Simulation summary

compound	symmetry	method	result
GaNb8	Fmmm	DFT-r2SCAN	bulk elastic modulus 173 GPa
ScY3Zn4	R-3m	DFT-r2SCAN	bulk elastic modulus 68 GPa
CuPb3Zr5	P6_3/mcm	DFT-r2SCAN	ΔHf -0.39 eV per atom
GeNb2Te4	P21/c	DFT-r2SCAN	non-SOC r2SCAN band gap 0.10 eV
CaO9UV2	Pmn2_1	DFT-r2SCAN	volume 15.8 Å3/atom
Ni3Pt4Si	I4/mmm	DFT-r2SCAN	volume 13.2 Å3/atom
Bi3NbO9Ti	I4mm	DFT-r2SCAN	average Bi Bader charge 2.00 e; average Ti Bader charge 2.32 e; average Nb Bader charge 2.90 e; average O Bader charge -1.25 e
SbTiZn	P4/nmm	DFT-r2SCAN	bulk elastic modulus 88 GPa
Cr4NiTi9	P6_3/mmc	DFT-r2SCAN	net magnetization 0.11 μB/atom
AlLaPd	P-62m	DFT-r2SCAN	magnitude of the Al quadrupole coupling constant 3.76 MHz; highest nuclear quadrupole resonance frequency of aluminum 1.10 MHz
Pt2CuGe	P4/mmm	DFT-r2SCAN	magnitude of the Ge quadrupole coupling constant 16.6 MHz; highest nuclear quadrupole resonance frequency of germanium 2.77 MHz
BaO4PRb	Pnma	r2SCAN + spin-orbit coupling	valence-band spin splitting 0.00 meV; linear-in-k valence-band spin-splitting parameter 0.00 eV Å; conduction-band spin splitting Δc 0.00 meV; linear spin-splitting coefficient of the conduction band 0.00 eV Å